Calculated properties

| Formula | Space group | Case | Method | Remark | Result |
|---|---|---|---|---|---|
| gillardite (H6Cu3NiO6Cl2) | - | neutral H interstitial, 36-atom cell | PBEsol+DMFT | - | largest lasting moment of a d shell in the paramagnet 1.852 μB; largest instantaneous moment of a d shell 1.889 μB |
| TiAgAl2 | P4/mmm | neutral Ti vacancy, 32-atom cell | PBEsol+DMFT | - | largest lasting moment of a d shell in the paramagnet 0.308 μB; largest instantaneous moment of a d shell 1.660 μB |
| NbRhSb | F-43m | (110) surface, 8.7 Å film | PBEsol+DMFT | - | largest lasting moment of a d shell in the paramagnet 0.242 μB; largest instantaneous moment of a d shell 1.816 μB |
| Ni12CrGe5 | P-62m | far pair | PBEsol+DMFT | - | largest lasting moment of a d shell in the paramagnet 3.673 μB; largest instantaneous moment of a d shell 3.883 μB |
| MnPdO4 | C2/m | sheet, 2 layers | PBEsol+DMFT | not the ground state | largest lasting moment of a d shell in the paramagnet 2.946 μB; largest instantaneous moment of a d shell 3.147 μB |
| Fe2Co3 | - | (0001) film, about 10 Å thick ({111} on the underlying cubic axes), with Ni for the outermost Fe | PBEsol+DMFT | - | largest lasting moment of a d shell in the paramagnet 0.821 μB; largest instantaneous moment of a d shell 1.622 μB; mass enhancement of the quasiparticles 2.358 |
| Co3CuAl2 | P4mm | (110) surface, 3.9 Å film | PBEsol+DMFT | - | largest lasting moment of a d shell in the paramagnet 0.938 μB; largest instantaneous moment of a d shell 1.589 μB; mass enhancement of the quasiparticles 2.466 |
| Ti2Rh6B | Fm-3m | neutral B on the Rh site, 36-atom cell | PBEsol+DMFT | - | largest lasting moment of a d shell in the paramagnet 0.097 μB; largest instantaneous moment of a d shell 1.548 μB |
| 2H-VSe2 | - | neutral H interstitial, 24-atom cell | PBEsol+DMFT | - | largest lasting moment of a d shell in the paramagnet 0.606 μB; largest instantaneous moment of a d shell 1.870 μB |
| famatinite (Cu3SbS4) | - | Cd at the Sb position, 1 in 4 | PBEsol+DMFT | - | largest lasting moment of a d shell in the paramagnet 0.013 μB; largest instantaneous moment of a d shell 0.351 μB |
| NiPtO3 | R-3 | - | PBEsol+DMFT | not the ground state | largest lasting moment of a d shell in the paramagnet 1.859 μB; largest instantaneous moment of a d shell 1.906 μB |
| Na2CrMoO4 | P2/m | Sb substituting for Mo, 1 in 4 | PBEsol+DMFT | - | largest lasting moment of a d shell in the paramagnet 2.917 μB; largest instantaneous moment of a d shell 3.044 μB |